Computed values

r2SCAN meta-GGA predicts that the fluorine-on-oxygen substitutional defect in InGaZnO4 (amorphous, low density, 5.53 g/cm³) (charge +1, as a fluoride ion, with F bonded to In at 2.22 Å, In at 2.24 Å, In at 2.47 Å, In at 2.57 Å) (remark: a learned potential made the glass) has a maximum harmonic wavenumber ν̃_max of the defect atoms, host held fixed of 316 cm⁻¹ and a q_Bader of that F of -0.81 e.